Calculated properties

We ran HSE06 on a neutral Zn vacancy (site 1 of 4) in Zn2SSe [Pmc21] (32-atom cell) (remark: doubtful) and found that its total spin magnetic moment of the cell is 2 Bohr magnetons.
We ran PBEsol on GaY6Sb2 [P-62m] and found that its C33 is 87.35 GPa, its C44 is 42.11 GPa, its Poisson's ratio (Voigt–Reuss–Hill average) is 0.277, its isotropic aggregate VP is 4.316 km s⁻¹, its transverse acoustic velocity vT in polycrystalline form is 2.396 km s⁻¹ and its θD from elastic constants is 265.8 K.
When a sulfur dopant on a nitrogen site (S_{N}) (site 1 of 3) in ZrHfCN [P3m1] (1 in 9) is calculated with r²SCAN+D3(BJ)-ATM, the mean density of states in a window of roughly ±0.4 eV centred on EF is 0.226 states/eV per atom.
When the (001) surface of ZrNiSi2 [Cmcm] (9.6 Å film) is calculated with LDA (remark: doubtful: it includes the strain energy of another functional's geometry), the surface energy is 1.8 J/m2.
We ran r2SCAN on a (100) slab of SnGaIr2Ba [P4/nmm] (4.4 Å film) and found that its surface energy is 0.8 J/m2.
We ran r2SCAN on a neutral Ru-on-Si antisite in Hf2RuSi2 [P4/mbm] (30-atom cell, from the pure elements) and found that its energy of formation is 2.4 eV.
When a tin dopant on a cobalt site (Sn_{Co}) (site 1 of 2) in α-Co2Si (1 in 16) is calculated with MS0, the mean density of states in a window of roughly ±0.4 eV centred on EF is 0.433 states/eV per atom, the electron spin polarization in an energy window around EF is 6.84 %, the total spin magnetic moment of the cell is 8.147 Bohr magnetons and the largest local spin magnetic moment μ_spin is 1.304 Bohr magnetons.
When Ni12Ca2P7 [P-6] is calculated with MS-B86bl, the mean density of states in a window of roughly ±0.4 eV centred on EF is 0.539 states/eV per atom.
When an antimony dopant on a zinc site (Sb_{Zn}) in HfZn2O4 [C2/m] (1 in 10) is calculated with PBEsol, the substitution energy is 2.8 eV.
When a freestanding sheet of MoCu2Br6 [R-3] (1 layer) is calculated with HSE06+D3(BJ), the total magnetic moment per atom is 0.2 μ_B/atom.
When the (001) surface of NiTa2O6 [P42/mnm] (18.0 Å film) is calculated with WC, the total magnetic moment per atom is 0.2 μ_B/atom.
We ran MACE-MPA-0+D3(BJ) (machine-learned potential) on V2MgCl6 [C2/m] (remark: not the ground state) and found that its average volume per atom is 21 Å³/atom.
We ran r2SCAN on a (11-20) slab of GaTi4C2As [P-6m2] (6.2 Å film) and found that its average distance from each atom to its closest neighbor is 2.171 Å, its slab thickness d between the centres of the outermost atoms is 5.439 Å and its smallest interatomic separation is 1.992 Å.
We ran HSE06 on SrAs2SeS3 [P1] and found that its mixing energy relative to SrAs2S4 and SrAs2Se4 in the P1 structure is -4.797 meV per atom.
We ran LDA on the (100) surface of KAgInCl6 [C2] (6.9 Å film) and found that its work function Φ is 7.0 eV.
When a zinc dopant on a silicon site (Zn_{Si}) (4-fold site) in Rh4TiLa2Si3 [C222] (1 in 9) is calculated with HSE06, the substitution energy is 1.4 eV.
We ran r2SCAN on a (100) film of PdNiP (about 14 Å thick (on the ordered crystal's own axes), with Mn for the outermost Ni) and found that its total magnetic moment per atom is 0.3 μ_B/atom.
We ran PBEsol on a (001) slab of Ir2Cr [Cmcm] (8.5 Å film) and found that its surface energy is 3.0 J/m2.
We ran SevenNet-0 (machine-learned potential) on InSc3Si4O14 [R-3m] (remark: doubtful: the cell and its end members may not have kept one structure) and found that its mixing energy relative to In2Si2O7 and Sc2Si2O7 in the Fd-3m structure is 4.167 meV per atom.
When GaAuS2 [R-3m] is calculated with r²SCAN+D3(BJ), the average volume per atom is 20 Å³/atom.
We ran HSE06 on a titanium dopant on a tantalum site (Ti_{Ta}) (5-fold site) in TaKO3 [C2/m] (12.5% Ti) and found that its calculated largest spacing between adjacent energy levels near the Fermi level is 4.061 eV, its calculated occupied-unoccupied gap is 0.954 eV, its total spin magnetic moment of the cell is 1 Bohr magnetons and its largest local spin magnetic moment μ_spin is 0.308 Bohr magnetons. Experiment gives TaKO3 (Pm-3m) a band gap of 3.5 eV (n-type).
When the (10-10) surface of Sc3RhAl3Sn2 [P-62m] (6.0 Å film) is calculated with optB86b-vdW (remark: doubtful: it includes the strain energy of another functional's geometry), the surface energy is 1.3 J/m2.
When Ir6Ti2B [Fm-3m] is calculated with HSE06, the mean density of states in a window of roughly ±0.4 eV centred on EF is 0.274 states/eV per atom.
When the (110) surface of Ta2Mo [I4/mmm] (6.8 Å film) is calculated with HSE06, the calculated bandgap energy is 0.0 eV.
We ran PBEsol on a (11-20) slab of Al3BN2P2 [P3m1] (8.2 Å film) and found that its surface energy is 0.7 J/m2.
When RhPS [P2_13] is calculated with HSE06, the average volume per atom is 15 Å³/atom.
We ran HSE06 on the (101) surface of Cd2GeSe4 [I-42m] (15.7 Å film) and found that its calculated lowest direct bandgap is 2.526 eV.
When AgCuSc2O4 [P2/m] is calculated with MACE-MPA-0 (machine-learned potential), the average volume per atom is 14 Å³/atom.
We ran HSE06 on VTiNb2O8 [Cmmm] and found that its calculated bandgap energy is 0.0 eV.
We ran r2SCAN on Ti2Ni2CuAl5 [P4/mbm] and found that its calculated bandgap energy is 0.0 eV.
We ran PBEsol+DMFT on a (110) slab of NiInGe [F-43m] (4.2 Å film) and found that its maximum dynamically screened moment of a d shell in the paramagnetic state is 0.064 Bohr magnetons, its highest instantaneous on-site magnetic moment of the d electrons is 0.978 Bohr magnetons and its mass enhancement factor is 1.183.
When a hafnium dopant on a scandium site (Hf_{Sc}) in ScGeTaO6 [P4_2nm] (1 in 4) is calculated with r²SCAN+D3(BJ), the calculated largest spacing between adjacent energy levels near the Fermi level is 2.789 eV and the calculated occupied-unoccupied gap is 0.000 eV.